Simulation summary

[GGA-PBEsol] bare GaN(10-10), band of the antisymmetric C-H stretch of CH3 bonded to Si (the highest in wavenumber of 3 such; 2 modes per cell) at the reacting site after the step SiMe3(NMe2) → SiMe3* + NMe2*, in-plane cell area of 1.0 nm² (remark: not checked against measurements; the product may have lower forms): infrared intensity (per cell, field normal to the surface) = 0.0 km/mol
[harmonic transition-state theory on rev-vdW-DF2] reaction Al(N(CH3)2)2Cl* → Al(N(CH3)2)Cl* + N(CH3)2* on Al/Cu-terminated θ-CuAl2(101) (remark: this method missed its lab check on barriers): log10 of the forward rate constant in s⁻¹ (200 °C) = 7.4, log10 of the forward rate constant in s⁻¹ (300 °C) = 8.5, log10 of the forward rate constant in s⁻¹ (400 °C) = 9.4, log10 of the backward rate constant in s⁻¹ (300 °C, per site at unit coverages) = 8.7, log10 of the reaction probability per collision from the gas (300 °C) = 0.0
[HSE06+D3(BJ)//r2SCAN+rVV10] cluster of 4 Au atoms on a MoTe2 monolayer, adsorption only, no surface reaction (remark: the same calculation in r2SCAN+rVV10 missed its lab check; the flat form isn't level): energy of the heaped or upright form less the flat-lying form = -0.11 eV
[ωB97X-D3(BJ)] Ru(cymene)(tmm) + CH3 → Ru(cyclo[C(CH(CH3)2)CHCHC(CH2)CHCH])(tmm) + CH4 in the gas phase, cymene: p-cymene, tmm: trimethylenemethane: C-H distance (reacting bond in the first reactant) = 1.10 Å, C-H Mayer bond order (reacting bond in the first reactant) = 0.96, Hirshfeld charge on the Ru in the first reactant = 0.34 e, Hirshfeld charge on the C at the reaction site in the first reactant = -0.10 e
[optB88-vdW//rev-vdW-DF2] CoCl2* dissociation to CoCl* + Cl* on the (111) face of Si-terminated CoSi2 carrying 5.4 CH3 per nm², in-plane cell area 1.12 nm² (remark: the same calculation in rev-vdW-DF2 missed its lab check on clean surfaces' barriers; the saddle has no imaginary mode on a rigid slab; the surface itself rearranges): energy of the transition state relative to the gas-phase reactant = -3.41 eV, energy of the transition state less that on the clean surface, both relative to the gas = -0.29 eV
[harmonic transition-state theory on r2SCAN+rVV10//rev-vdW-DF2] breakdown of Ru(C2H5)Cl3 already adsorbed on Al/Ru-terminated RuAl(110) into RuCl3* and C2H5* (remark: the same calculation in rev-vdW-DF2 missed its lab check on barriers; the slab's lower magnetic state isn't used; further bonds break past the saddle): log10 of the forward rate constant in s⁻¹ (200 °C) = 7.5, log10 of the forward rate constant in s⁻¹ (300 °C) = 8.4, log10 of the forward rate constant in s⁻¹ (400 °C) = 9.1, log10 of the backward rate constant in s⁻¹ (300 °C, per site at unit coverages) = 10.3
[HSE06 on r2SCAN geometries] amorphous phase of In-Ga-Zn-O with 2:1:2 cation stoichiometry, O atom (of a hydroxyl; neighbours Ga at 1.82 Å (which has 4 O), Zn at 1.99 Å (4 O); H at 1.000 Å; 1.0 Å from the defect) at interstitial H (charge -1; as a hydroxyl; nearest metals Ga at 2.3 Å, Zn at 2.4 Å, In at 2.9 Å, Zn at 3.1 Å and In at 3.3 Å) (remark: such values missed their lab check; a learned potential made the glass; the structure isn't a minimum in HSE06; metals trap two of the electrons, and in HSE06 such forms are almost never as stable as charge +1; includes a lasting rearrangement of the glass): quadrupole coupling C_Q of ¹⁷O = 6.75 MHz, field-gradient asymmetry η = 0.43
[r²SCAN] AuAl2 in Fm-3m, freestanding nanowire (growth direction [100], diameter 0.83 nm), periodic Al12Au6 cell of 18 atoms, current parallel to the wire, at 300 K (remark: not checked against measurements): ballistic conductance = 3.29 G₀, ballistic conductance per cross-sectional area = 0.472 ×10¹⁵ S/m², ratio to the bulk's ballistic conductance per area = 0.643, ratio to the bulk's conductivity (at the same constant relaxation time) = 0.344